DFT results

tetragonal Cu2MgGeSe4 (I-4) | DFT (r2SCAN) | directional harmonic mean hole mass ⟨1/m_h*⟩⁻¹ 0.298 m_0
triclinic Mg2Zn3CdSe4Te2 (P1) | vdW-DF-cx (remark: doubtful) | directional harmonic mean hole mass ⟨1/m_h*⟩⁻¹ 0.302 m_0
MgCdGe2P4 (I-4) | DFT (LDA) | directional harmonic mean hole mass ⟨1/m_h*⟩⁻¹ 0.249 m_0
cubic AgTlInAlF6 (F-43m) | rMS-RPBEl (remark: doubtful) | directional harmonic mean hole mass ⟨1/m_h*⟩⁻¹ 6.936 m_0
orthorhombic ScGaAlN3 (Imm2) | DFT (LDA) | directional harmonic mean hole mass ⟨1/m_h*⟩⁻¹ 0.497 m_0
trigonal HfTi2SiC4 (P3m1) | DFT (LDA) | directional harmonic mean hole mass ⟨1/m_h*⟩⁻¹ 0.969 m_0 | polycrystalline shear modulus in the Voigt-Reuss-Hill approximation 57.59 GPa | VRH-averaged elastic modulus E 156.2 GPa | elastic stiffness coefficient c11 285.9 GPa | elastic stiffness coefficient c12 143.7 GPa
trigonal Na6OTe2 (P-3m1) | mBJ (remark: doubtful) | directional harmonic mean hole mass ⟨1/m_h*⟩⁻¹ 1.124 m_0
rhombohedral ordered Cs0.5K0.5Ga0.5In0.5Cl3 (R3) | DFT (LDA) | directional harmonic mean hole mass ⟨1/m_h*⟩⁻¹ 0.924 m_0
rhombohedral Hf3S5Te (R3) | r2SCAN+D3(BJ) | directional harmonic mean hole mass ⟨1/m_h*⟩⁻¹ 0.378 m_0 | largest normal-mode wavenumber at the simulation cell's Brillouin-zone center 318.7 cm-1
rhombohedral BaPbSe2 (R-3m) | DFT (r2SCAN) | directional harmonic mean hole mass ⟨1/m_h*⟩⁻¹ 0.402 m_0
cubic HfAuAl (F-43m) | HLE17 | directional harmonic mean hole mass ⟨1/m_h*⟩⁻¹ 0.211 m_0
trigonal Ti2CN4 (P-3m1) | GLLB-SC | directional harmonic mean hole mass ⟨1/m_h*⟩⁻¹ 3.265 m_0